Simulation summary

compound	symmetry	case	method	result
tetragonal Nb5MoSn2(100) slab	P-4m2	terminated by a half-occupied layer of Nb, with NbMoSn beneath	DFT (r2SCAN)	work function 3.9 eV
BaCa2Te3	P-3m1	(10-11) surface, ending in half a plane of Te over Ca, Te and Ba	r2SCAN+rVV10	surface energy 0.6 J/m2